the dissociation of adsorbed SiSiSi into adsorbed Si₂ and Si on Ir(211) was studied in rev-vdW-DF2 (remark: the barrier may be too low, as DFT didn't follow the whole path), where its silicon–silicon distance in the transition structure (bond being broken) equals 3.73 Å, its abs(ν_imag) at the TS, rigid slab equals 108 1/cm, its net Bader charge of the adsorbate at the transition state equals 2.32 e and its zero-point energy correction to the forward activation energy equals -0.01 eV. Within rev-vdW-DF2, the reaction SiH3SiH2SiH2* → SiH2SiH2* + SiH3* on Si-terminated tetragonal MoSi2(112) is found to have a silicon–silicon distance in the transition structure (bond being broken) of 2.60 Å, an abs(ν_imag) at the TS, rigid slab of 168 1/cm, a net Bader charge of the adsorbate at the transition state of 0.04 e and a zero-point energy correction to the forward activation energy of -0.03 eV. Within rev-vdW-DF2, SiCl₂SiCl₃(ads) → SiCl₃(ads) + SiCl₂(ads) on ZrSi₂(021) (Si termination, axis order c < a < b) is found to have a silicon–silicon distance in the transition structure (bond being broken) of 2.64 Å, an abs(ν_imag) at the TS, rigid slab of 54 1/cm, a net Bader charge of the adsorbate at the transition state of -0.70 e and a zero-point energy correction to the forward activation energy of -0.04 eV. Within rev-vdW-DF2, Si₃H₈* dissociation into SiH₃SiH₂* and SiH₃* on the Ni/Si-terminated NiSi(111) surface is found to have a silicon–silicon distance in the transition structure (bond being broken) of 2.61 Å, an abs(ν_imag) at the TS, rigid slab of 129 1/cm, a net Bader charge of the adsorbate at the transition state of -0.12 e and a zero-point energy correction to the forward activation energy of -0.07 eV. the reaction SiCl2SiCl3* → SiCl3* + SiCl2* on Si-terminated C49-TiSi2(021) (axes a < c < b) was studied in rev-vdW-DF2, where its silicon–silicon distance in the transition structure (bond being broken) equals 2.71 Å, its abs(ν_imag) at the TS, rigid slab equals 79 1/cm, its net Bader charge of the adsorbate at the transition state equals -0.56 e and its zero-point energy correction to the forward activation energy equals -0.03 eV. dissociation of adsorbed Si₂H₆ into 2 adsorbed SiH₃ on the Co/Si-terminated CoSi(100) surface was studied in rev-vdW-DF2 (remark: it probably has a faster way to split), where its silicon–silicon distance in the transition structure (bond being broken) equals 3.40 Å, its abs(ν_imag) at the TS, rigid slab equals 170 1/cm, its net Bader charge of the adsorbate at the transition state equals 0.17 e and its zero-point energy correction to the forward activation energy equals 0.00 eV. the dissociation of adsorbed SiSiSi into adsorbed Si₂ and Si on Ru(0001) was studied in rev-vdW-DF2, where its silicon–silicon distance in the transition structure (bond being broken) equals 4.24 Å, its abs(ν_imag) at the TS, rigid slab equals 22 1/cm, its net Bader charge of the adsorbate at the transition state equals 1.01 e and its zero-point energy correction to the forward activation energy equals 0.01 eV. Within rev-vdW-DF2, the reaction Si2* → 2 Si* on Si-terminated tetragonal WSi2(112) (remark: the saddle has no imaginary mode on a rigid slab; the surface itself rearranges) is found to have a silicon–silicon distance in the transition structure (bond being broken) of 3.15 Å, a net Bader charge of the adsorbate at the transition state of 0.18 e and a zero-point energy correction to the forward activation energy of -0.02 eV.